Au2InTe (P4/mmm) by r2SCAN meta-GGA -> interband ε2 (0.5 eV) 37, interband ε2 (0.75 eV) 43, interband ε2 (1 eV) 23, interband ε2 (1.25 eV) 20, interband ε2 (1.5 eV) 21, interband ε2 (2 eV) 21
RhPd2Ga3 (P4/mmm) by r2SCAN meta-GGA -> interband ε2 (0.5 eV) 56, interband ε2 (0.75 eV) 38, interband ε2 (1 eV) 35, interband ε2 (1.25 eV) 23, interband ε2 (1.5 eV) 14, interband ε2 (2 eV) 10
CaMg2Au4Al (R-3m) by r2SCAN meta-GGA -> interband ε2 (0.5 eV) 54, interband ε2 (0.75 eV) 55, interband ε2 (1 eV) 44, interband ε2 (1.25 eV) 37, interband ε2 (1.5 eV) 25, interband ε2 (2 eV) 16
Sr5Ag5Zn2 (C2/m) by r2SCAN meta-GGA -> interband ε2 (3 eV) 3.9, interband ε2 (5 eV) 2.4
LaCuAs (P63/mmc) by r2SCAN meta-GGA -> interband ε2 (0.5 eV) 8.3, interband ε2 (0.75 eV) 4.4, interband ε2 (1 eV) 2.3, interband ε2 (1.25 eV) 5.0, interband ε2 (1.5 eV) 12, interband ε2 (2 eV) 16
Ca3Tl2Pb (Cmmm) by r2SCAN meta-GGA -> interband ε2 (0.5 eV) 116, interband ε2 (0.75 eV) 51, interband ε2 (1 eV) 30, interband ε2 (1.25 eV) 19, interband ε2 (1.5 eV) 12, interband ε2 (2 eV) 6.0
Ta5Ga3 (I4/mcm) by r2SCAN meta-GGA -> interband ε2 (3 eV) 18, interband ε2 (5 eV) 9.9
Pt6Cu2B (Fm-3m) by r2SCAN meta-GGA -> interband ε2 (3 eV) 9.4, interband ε2 (5 eV) 6.2
Sc8AsP3Se4 (R-3m) by r2SCAN meta-GGA -> interband ε2 (3 eV) 7.9, interband ε2 (5 eV) 9.9
YPd2Si2 (I4/mmm) by r2SCAN meta-GGA -> interband ε2 (3 eV) 7.6, interband ε2 (5 eV) 6.6
ZrTaCr4 (F-43m) by r2SCAN meta-GGA -> interband ε2 (3 eV) 21, interband ε2 (5 eV) 9.2
Cu8AuZn4 (Pmm2) by r2SCAN meta-GGA -> interband ε2 (0.5 eV) 98, interband ε2 (0.75 eV) 49, interband ε2 (1 eV) 28, interband ε2 (1.25 eV) 22, interband ε2 (1.5 eV) 16, interband ε2 (2 eV) 8.1
Au4Si (Im-3m) by r2SCAN meta-GGA -> interband ε2 (0.5 eV) 48, interband ε2 (0.75 eV) 110, interband ε2 (1 eV) 75, interband ε2 (1.25 eV) 47, interband ε2 (1.5 eV) 36, interband ε2 (2 eV) 25
MgTi2Pt2CuZn2 (P-4m2) by r2SCAN meta-GGA -> interband ε2 (3 eV) 11, interband ε2 (5 eV) 12
Hf2Ir2Au (P4/mbm) by r2SCAN meta-GGA -> interband ε2 (0.5 eV) 71, interband ε2 (0.75 eV) 54, interband ε2 (1 eV) 36, interband ε2 (1.25 eV) 30, interband ε2 (1.5 eV) 24, interband ε2 (2 eV) 18
NaPt5Ge2 (Immm) by r2SCAN meta-GGA -> interband ε2 (0.5 eV) 33, interband ε2 (0.75 eV) 31, interband ε2 (1 eV) 29, interband ε2 (1.25 eV) 26, interband ε2 (1.5 eV) 25, interband ε2 (2 eV) 22